Computed values

With rev-vdW-DF2, we obtain for Pt in place of one Ni atom 1.6 Å below the Ni/Si-terminated NiSi(010) surface (axes b < a < c) a Pt z-coordinate relative to the top atoms of the clean slab (positive towards vacuum) of -1.53 Å, a displacement Δr of Pt from its nominal lattice site of 0.12 Å, a d_min(Pt–Si) of 2.38 Å, a d_min(Pt–Ni) of 2.66 Å, a Bader charge on Pt of -1.47 e and a maximum relaxation distance of any host atom of 0.22 Å.